Calculated properties

Crystal; System; Method; Remark; Result
Al₂O₃(0001) (α phase, clean surface); ordered monolayer of the phosphonic acid C6H2F5O3P (R-PO(OH)2 → RPO3H* + H*, R = pentafluorophenyl, H* on a surface anion), 2.56 molecules/nm², 1 per cell; rev-vdW-DF2; "this kind of calculation missed its lab check; such tilts were far too large; protons moved, so the layer isn't quite the equation's product; includes a rearrangement of the surface"; cant angle of the chains from the surface normal 9 °
a-InGaZnO (In:Ga:Zn = 2:1:1); "In atom (bonded to 6 O; 3.07 Å from the defect) at interstitial H (charge -1; as H on metal; nearest metals Ga at 1.6 Å, In at 2.6 Å, Ga at 2.7 Å, Zn at 2.7 Å and Ga at 2.8 Å)"; LAK on r2SCAN geometries; "such values missed their lab check, which had only other elements; a learned potential made the glass; usually not the lowest form at this charge"; quadrupole coupling constant C_Q of ¹¹⁵In 96 MHz